Computed values

CaIrNiP2 [I-4m2] was studied in r2SCAN+rVV10, where its density of states N(E) averaged over approximately EF ± 0.2 eV equals 0.582 states/eV per atom. Ca6ZnGa [I4/mmm] was studied in r²SCAN, where its density of states N(E) averaged over approximately EF ± 0.2 eV equals 0.715 states/eV per atom. Hf₃Rh₂NiGa₃ [P6̄2m] was studied in HSE06, where its density of states N(E) averaged over approximately EF ± 0.2 eV equals 0.378 states/eV per atom. Within HSE06, Ca₂AgGaN (010) [P2₁/m] (d_slab = 5.4 Å) is found to have a density of states N(E) averaged over approximately EF ± 0.2 eV of 0.314 states/eV per atom. Ru2Ir3Co2 [C2/m] was studied in PBEsol, where its density of states N(E) averaged over approximately EF ± 0.2 eV equals 1.183 states/eV per atom, its near-EF spin polarization equals -0.22 % and its largest local spin magnetic moment μ_spin equals 1.053 μ_B. Ta₃WMo₂ [P4/mmm] was studied in r2SCAN+SOC, where its density of states N(E) averaged over approximately EF ± 0.2 eV equals 0.699 states/eV per atom. Within r²SCAN, TiRh2Si [I4/mmm] is found to have a density of states N(E) averaged over approximately EF ± 0.2 eV of 0.393 states/eV per atom and a mean Fermi speed of 2.932 10⁵ m/s. Ru₄AuAl₅ (101) [P4/mmm] (d_slab = 8.9 Å) was studied in rev-vdW-DF2, where its density of states N(E) averaged over approximately EF ± 0.2 eV equals 0.656 states/eV per atom. The (11-20) surface of Y2SiSe [R-3m] (8.1 Å film) was studied in mBEEF, where its density of states N(E) averaged over approximately EF ± 0.2 eV equals 0.229 states/eV per atom. Within LDA, CdCoOS [P4/nmm] is found to have a density of states N(E) averaged over approximately EF ± 0.2 eV of 0.846 states/eV per atom, a near-EF spin polarization of -37.29 % and a largest local spin magnetic moment μ_spin of 0.688 μ_B. TaMn₂Co₃ (010) [Cmmm] (d_slab = 6.2 Å) was studied in r²SCAN, where its density of states N(E) averaged over approximately EF ± 0.2 eV equals 0.587 states/eV per atom, its near-EF spin polarization equals -11.01 % and its largest local spin magnetic moment μ_spin equals 3.805 μ_B. Au₂AgInSb [P3m1] was studied in PBEsol, where its density of states N(E) averaged over approximately EF ± 0.2 eV equals 0.364 states/eV per atom, its C11 equals 100.1 GPa, its C12 equals 83.28 GPa, its C13 equals 82.34 GPa, its C33 equals 91.56 GPa and its C44 equals 17.48 GPa. V₂Te₃ [C2/m] was studied in r2SCAN+D3(BJ), where its density of states N(E) averaged over approximately EF ± 0.2 eV equals 0.548 states/eV per atom. Pd2NiGe4 [R-3m] was studied in MGGAC, where its density of states N(E) averaged over approximately EF ± 0.2 eV equals 0.368 states/eV per atom. Ta₆WMo (100) [I4/mmm] (d_slab = 4.6 Å) was studied in HSE06 (remark: doubtful), where its density of states N(E) averaged over approximately EF ± 0.2 eV equals 1.178 states/eV per atom. Within HSE06, AuAl₈ [I4/mmm] is found to have a density of states N(E) averaged over approximately EF ± 0.2 eV of 0.276 states/eV per atom.